CsSi in Cmcm, neutral N interstitial, 36-atom cell, Cs-rich | optB88-vdW (remark: doubtful: it includes the strain energy of another functional's geometry) | formation energy -0.55 eV
WZ InP, (10-10) slab, 10.8 Å thick layer | r2SCAN | mean distance to the closest neighbouring atom 2.513 Å | height difference between the highest and lowest nuclei in the film 8.938 Å | minimum atomic pair distance r_min 2.449 Å
ordered W0.25Mo0.75S2 in No. 187, Sb(Mo) center (site 2 of 2), substitution level 1/12 | LDA | total magnetization of the cell 0.931 μ_B | maximum spin magnetic moment on a single atom 0.191 μ_B
R-Nb2O5 in C2/m, (100) surface, 12.9 Å film | revPBE | valence band maximum below the vacuum level 5.52 eV [experimental value: Nb2O5 (phase not stated): ionisation energy = 7.79 eV]